## InAl₂B₃N₆ in Cm
PBEsol results
mean interatomic distance between aluminum and its 4 nearest neighbouring atoms: 1.887 angstrom
mean interatomic distance between boron and its 4 nearest neighbouring atoms: 1.658 angstrom

## GaAl₃B₂N₆ in Cm
PBE results
mean interatomic distance between aluminum and its 4 nearest neighbouring atoms: 1.885 angstrom

## CaAlGa3O7 in P1
PBE results
mean interatomic distance between aluminum and its 4 nearest neighbouring atoms: 1.786 angstrom

## ordered AlP₀.₅As₀.₅ in Pm
PBEsol results
mean interatomic distance between aluminum and its 4 nearest neighbouring atoms: 2.413 angstrom